AgAsO3 (P-1, triclinic), (0 0 1) surface plane | r2SCAN meta-GGA | surface energy σ: 0.29 J/m²
Al2ZnZr (P4/mmm, tetragonal), (2 1 1) surface plane | r2SCAN meta-GGA | surface energy σ: 1.82 J/m²